Calculated properties

r²SCAN run on intermetallic LaAuAl2 in Cmcm finished: bulk modulus = 89 GPa
r²SCAN+U run on MgFeV(P2O7)2 in P1 finished: average Bader charge of Mg = 1.78 e, average Bader charge of Fe = 2.07 e, average Bader charge of V = 2.07 e, average Bader charge of P = 3.89 e, average Bader charge of O = -1.53 e